Computed values

[PET-OMAD-S (machine-learned potential)] BaIrZnIn (R3m): elastic constant C44 = 13.42 GPa, Poisson's ratio (Hill average) = 0.367, longitudinal speed of sound in a polycrystal = 3.015 km/s, transverse speed of sound in a polycrystal = 1.384 km/s, elastic Debye temperature = 158.3 K
[DFT-PBEsol] cubic NiIr₇ (#225): elastic constant C44 = 250.9 GPa, largest spin moment on one atom = 0.923 μB, Poisson's ratio (Hill average) = 0.260, longitudinal speed of sound in a polycrystal = 5.479 km/s, transverse speed of sound in a polycrystal = 3.123 km/s, elastic Debye temperature = 431.5 K